Compound	Symmetry	System	Method	γ_surf [J/m^2]
Zr2PtPdGa2	P-6m2	(11-20) surface, 8.9 Å film	r2SCAN	1.89
RbSb₂ (110) surface	C2/m, monoclinic	t_film = 4.0 Å	PBEsol	0.31
Sr₂In₂O₅ (100) surface	C2/m, monoclinic	t_film = 9.6 Å	PBEsol	0.62
Co2CuAl4	I4/mmm	(110) surface, 9.8 Å film	r2SCAN	1.48